First-principles data

Compound  Space group  Case  Theory  Result
Ni3Cu3Sn2  Pm  uniaxial [100] strain of -3%  DFT (LDA)  N(E) within ~0.2 eV of EF 0.447 states/eV per atom; elastic strain energy 2.594 meV per atom; uniaxial tensile stress (negative in compression) -2.221 GPa
Si4C3Ge  Cm  uniaxial [001] strain of -1%  optB88-vdW  N(E) within ~0.2 eV of EF 0.106 states/eV per atom
SnGe3  R3m  +2% biaxial strain in the (11-20) plane  DFT-PBEsol  N(E) within ~0.2 eV of EF 0.079 states/eV per atom; elastic strain energy 7.427 meV per atom; average in-plane stress (tensile positive) 2.333 GPa
CoNi3Ge2Si2  Pm  -  DFT-PBE  N(E) within ~0.2 eV of EF 0.326 states/eV per atom
TaNbNi2Al4  Cm  pressurized to 10 GPa  DFT-PBEsol  N(E) within ~0.2 eV of EF 0.745 states/eV per atom
Cu2NiSn  Cmcm  (001) in-plane biaxial strain of +0.5%  DFT-PBE  N(E) within ~0.2 eV of EF 0.470 states/eV per atom; elastic strain energy 0.317 meV per atom; average in-plane stress (tensile positive) 0.902 GPa
Na4PNF2  P3m1  pressurized to 9 GPa  LAK  N(E) within ~0.2 eV of EF 0.143 states/eV per atom
Ta3B2Si  P-3m1  uniaxial [0001] strain of +0.8%  DFT (LDA)  N(E) within ~0.2 eV of EF 0.383 states/eV per atom; elastic strain energy 0.345 meV per atom; uniaxial tensile stress (negative in compression) 1.383 GPa
WHfS4  R3m  -  vdW-DF  N(E) within ~0.2 eV of EF 0.138 states/eV per atom
TaMoAs2Cl2  P-6m2  on the lattice of TaMoP2Cl2  PBE+D3(BJ)  N(E) within ~0.2 eV of EF 0.593 states/eV per atom
SrMg2Pb  P4/mmm  -  DFT-r2SCAN  N(E) within ~0.2 eV of EF 0.487 states/eV per atom; ⟨vF⟩ 6.818 10⁵ m/s
Mn4PtNi5  P4/mmm  -  DFT-r2SCAN  N(E) within ~0.2 eV of EF 0.704 states/eV per atom; spin polarization around the Fermi energy -59.30 %; highest spin magnetic moment among all atomic sites 3.708 Bohr magnetons